First-principles data

Within HISS, the (311) surface of cubic Pt3Al (Pm-3m) (7.0-Å-thick slab) is found to have a work function φ of 5.2 eV.

The (010) surface of orthorhombic Cs3NaTe4 (Immm) (16.1-Å-thick slab) was studied in r²SCAN, where its work function φ equals 3.5 eV.

The (110) surface of tetragonal Cr5Ir (P4/mmm) (4.0-Å-thick slab) was studied in optB88-vdW (remark: doubtful), where its work function φ equals 4.7 eV.

The (100) surface of orthorhombic Ru2Ni3Al5 (Cmmm) (4.1-Å-thick slab) was studied in r2SCAN+rVV10, where its work function φ equals 4.8 eV.